Simulation summary

We ran HSE on Ac₃Mn₂NaO₉ [P3̄m1] and found that its computed E_gap is 3.96 eV.
When AlBa₂S₆U [Fm3̄m] is calculated with HSE, the computed E_gap is 1.61 eV.
When Au₂BiIn [Pm] is calculated with r²SCAN, the spectral extent of optical hyperbolicity is 0.00 eV and the average interband dielectric loss factor ε″ over the 800–2500 nm band is 63.
When VP2O7 [C2/c] is calculated with HSE, the computed E_gap is 4.28 eV.
We ran r²SCAN on PtZn₃Zr₄ [Pmm2] and found that its volume is 18.9 Å^3/atom.
When Pt₂Ti₃Zn₂ [Cmmm] is calculated with r²SCAN, the shortest Zn–Zn bond length is 2.39 Å, the minimum platinum–zinc bond distance d_min is 2.59 Å and the shortest Ti–Ti bond length is 2.73 Å.
When Al₂Au₂Cu₃ [C2/m] is calculated with r²SCAN, the minimum copper–aluminum bond distance d_min is 2.56 Å, the shortest Cu–Cu bond length is 2.56 Å and the minimum gold–aluminum bond distance d_min is 2.62 Å.
We ran r²SCAN on Li₂PPd₃ [R3̄m] and found that its average Bader volume of Li is 3.8 Å³, its average Bader volume of Pd is 22.2 Å³ and its average Bader volume of P is 16.7 Å³.
We ran HSE on Sn2WF8 [C2/m] and found that its computed minimum direct band gap is 2.01 eV.
We ran r²SCAN on Ag₄Mo₂O₉ [P1̄] and found that its average Bader volume of Ag is 16.5 Å³, its average Bader volume of Mo is 9.2 Å³ and its average Bader volume of O is 12.5 Å³.
When CaPb₅Te₆ [C2/m] is calculated with r2SCAN+rVV10, the occupied Te 5p band center relative to the valence band maximum is -1.88 eV.
We ran r²SCAN on Mg₁₁RhSr [C2/m] and found that its absorption cross section per unit volume of a small sphere in water from 400 to 700 nm is 16 μm²/μm³ and its absorption cross section per unit volume of a small sphere in water from 700 to 1350 nm is 3.2 μm²/μm³.
When Er₂PbSe₄ [Pnma] is calculated with r2SCAN+rVV10, the volume is 26.8 Å^3/atom.
When AlCu₄GaZr₂ [P3̄m1] is calculated with r²SCAN, the imaginary part of the interband dielectric function at 3 eV is 15 and the imaginary part of the interband dielectric function at 5 eV is 11.
When Br₆CsInTh [P3̄1c] is calculated with r2SCAN+rVV10, the minimum thorium–bromine bond distance d_min is 2.84 Å, the minimum indium–bromine bond distance d_min is 3.30 Å and the minimum cesium–bromine bond distance d_min is 3.63 Å.
When Lu4Zr3O12 [P-1] is calculated with r²SCAN, the n(O 2p) per atom summed over filled states is 4.9 and the occupied O 2p band center relative to the valence band maximum is -2.14 eV.